r²SCAN predicts that RbMgAs [P4/nmm] has a cell volume per atom of 28.7 Å^3/atom. r²SCAN predicts that In5GaN3As3 [P3m1] (at 5 GPa) has a cell volume per atom of 16.3 Å^3/atom. PET-OMAD-S+D3(BJ) (machine-learned potential) predicts that HfMg2N4Zr [P2/m] (+2% biaxial strain parallel to (001)) has a cell volume per atom of 11.3 Å^3/atom. rev-vdW-DF2 gives Cl2MnN3SSe [P-1] a cell volume per atom of 18.5 Å^3/atom. MACE-MPA-0 (machine-learned potential) predicts that Mo2RuCo [P4/mmm] has a cell volume per atom of 14.0 Å^3/atom. r²SCAN gives Cd2MgSe5Sn2 [R3m] (ordering with R3m symmetry, 30% of pairs unlike) a cell volume per atom of 24.2 Å^3/atom. HISS gives Co11Si5 [Pm-3m] a cell volume per atom of 10.4 Å^3/atom. MACE-MPA-0 (machine-learned potential) gives BiSbSc2 [P3m1] (ordering with P3m1 symmetry, 25% of pairs unlike) a cell volume per atom of 26.6 Å^3/atom.